Computed values

Calculations on gaseous BH2(NMe3) (name: dihydrido(trimethylamine)boron) with B2GP-PLYP-D3(BJ)//ωB97X-D3(BJ) (remark: not checked against measurements) yield a vertical ionisation energy (VIE) of 5.62 eV and an adiabatic ionization energy of 5.05 eV.
With DD-PBE0 on HSE06 geometries, we obtain for the As(Si)-Al(Si) associate in α-quartz SiO₂ (P3₂21) (charge +1, spin 1/2, about C1 symmetry, nucleus: O with 2 Si at 1.59 to 1.63 Å, 2.58 Å from the atom with the most spin) (remark: HSE06, which gave the structure, may spread the hole too far) a ¹⁷O A_iso of -4.05 MHz, an anisotropic ¹⁷O hyperfine coupling constant b (A∥ = a + 2b) of -11.0 MHz, an eQV_zz/h at the ¹⁷O nucleus of -5.42 MHz and an atomic spin population (Voronoi partitioning) of 0.056 electrons.
With RPBE//rev-vdW-DF2, we obtain for the reaction Ru(C6H6)(chd)* → Ru(C6H6)* + chd* on Ru(0001) precovered with 7.5 NH per nm² (1.59 nm² cell, chd: 1,3-cyclohexadiene) (remark: DFT didn't follow the whole path) a transition-state level on the energy profile, with the gas-phase reactant as zero of 3.11 eV.
With r2SCAN, we obtain for O vacancy with added F near the amorphous HfO₂/amorphous SiO₂ interface (a-HfO₂ side of interface 1, d = 0.3 Å) (remark: one site in one model; a lower structure may be missing; its depth differs with its charge; not checked against measurements) a DFT reaction energy of passivation against F₂ molecules, E_F at mid-gap in amorphous HfO₂ (negative values exothermic) of -5.35 eV and a passivation reaction energy with HF as source and 1/2 H₂ as by-product, E_F at mid-gap of amorphous HfO₂ (negative if exothermic) of -2.53 eV.
With LAK on r²SCAN geometries, we obtain for an O atom (bonded to 1 In, 1 Ga and 2 Zn; 3.22 Å from the defect) at interstitial H (charge -1; as H on metal; nearest metals Zn at 1.7 Å, In at 1.8 Å, Zn at 2.6 Å, Ga at 3.2 Å and Zn at 3.2 Å) in amorphous InGaZnO_x (In/Ga/Zn molar ratio 1/1/4) (remark: such values missed their lab check; a learned potential made the glass; usually not the lowest form at this charge) a nuclear quadrupole coupling constant C_Q of ¹⁷O of -2.92 MHz.
With rev-vdW-DF2, we obtain for the reaction H2O* + O* → 2 OH* on Si-terminated PtSi(011) (axes b < a < c) (remark: this method missed its lab check; the surface itself rearranges) a transition-state energy relative to the separately adsorbed reactants of 0.01 eV.
Calculations on the gas-phase dissociative ionization e⁻ + Ni(CO)2(py) → Ni(CO)(py) + CO⁺ + 2 e⁻ (py: pyridine) with B2GP-PLYP-D3(BJ)//ωB97X-D3(BJ) (remark: not checked against measurements) yield a thermochemical threshold at 0 K of 15.44 eV.
Calculations on a single gas-phase pair of neutral Be and Au atoms (lowest-energy state found, zero impact parameter, as a function of c.m. collision energy) with scalar-relativistic PBE0 (remark: not checked against measurements) yield a r_min at 1000 eV of 0.3969 Å and a r_min at 3000 eV of 0.254 Å.
With optB88-vdW//rev-vdW-DF2, we obtain for *Ti(C₂H₄)Cl₃ → *TiCl₃ + *C₂H₄ on the Al-terminated (110) facet of Al₃Ti (remark: this method puts whole depositions too far uphill) a ΔE_r (each adsorbed species calculated separately) of 0.50 eV.
Calculations on Ni on Zn's site in wurtzite ZnO (P63mc) (charge +1, 3 unpaired electrons, no free-carrier scattering, 1e20 defects/cm³) with r²SCAN + T-matrix and Boltzmann transport (remark: this method missed its lab check on dopants that give free carriers; the defect's scattering is probably a little low; leaves out scattering by the defect's spin or reorientation) yield an avg. phonon-defect relaxation rate 1/τ_def (f = 1.5 THz) of 0.43 ns⁻¹, an avg. phonon-defect relaxation rate 1/τ_def (f = 2 THz) of 1.2 ns⁻¹, an avg. phonon-defect relaxation rate 1/τ_def (f = 3 THz) of 11 ns⁻¹ and an avg. phonon-defect relaxation rate 1/τ_def (f = 4 THz) of 16 ns⁻¹.
With r²SCAN+rVV10, we obtain for silicon-doped tetragonal-phase ZrO₂ (P42/nmc), doping level 9.38% of cation sites (zero pressure, one Zr₂₉Si₃O₆₄ SQS) an effective coordination number of Si of 4.0, a mean bond distance of Si to its bonded neighbours of 1.669 Å, an effective coordination number of Zr of 6.3, a mean bond distance of Zr to its bonded neighbours of 2.133 Å, an effective coordination number of O of 2.8 and a mean bond distance of O to its bonded neighbours of 2.045 Å.
With HSE06 ΔSCF on r²SCAN+rVV10 geometries, we obtain for an F atom (bonded to C, and to Al of the surface) of intact adsorbed hexafluorobutadiene on clean α-Al₂O₃(0001) surface (surface coverage 0.73 nm⁻²) (remark: its lab check passed, but had no case like this) a F 1s binding energy (referenced to the vacuum level of the adsorbate-free surface, calibrated to one measured line) of 693.37 eV.
Calculations on a C atom (bonded to O and W; one of 5 alike) of intact adsorbed W(CO)6 on hydroxylated monoclinic HfO₂ (1̄11) facet with 2.3 terminal OH and 2.3 μ-OH groups per nm² (surface coverage 0.76 nm⁻²) with HSE06 ΔSCF on r²SCAN+rVV10 geometries (remark: its lab check passed, but had no case like this; a bond of the surface opens) yield a C 1s binding energy (referenced to the vacuum level of the adsorbate-free surface, calibrated to one measured line) of 291.98 eV.
With r²SCAN+rVV10, we obtain for H₂S adsorbed on the clean NiSi(010) surface, indexed in the Pnma setting with b shortest (molecular adsorption, coverage 0.89 nm⁻²) (remark: not checked against measurements; the thin slab distorts; the surface is metastable, as it has a lower form; at best metastable, as a reacted form is lower in r2SCAN+rVV10; a bond of the surface opens) an E_ads (negative for stable adsorption) of -1.12 eV.
Calculations on dissociative ionization of gaseous GeH₃(NCO) by electron impact to give GeH₃ + NCO⁺ + 2 e⁻ with ωB97M-V//ωB97X-D3(BJ) (remark: not checked against measurements) yield a thermochemical threshold at 0 K of 15.80 eV.
With r²SCAN + T-matrix and Boltzmann transport, we obtain for Ge on Ga's site in α-Ga2O3 (R-3c) (charge +1, no free-carrier scattering, 1e20 defects/cm³, averaged over directions) (remark: this method missed its lab check on dopants that give free carriers; the defect's scattering is probably a little low) a reduction in lattice thermal conductivity at 300 K of 1.7 % and an excess thermal resistivity at 300 K of 1.1 m K/kW.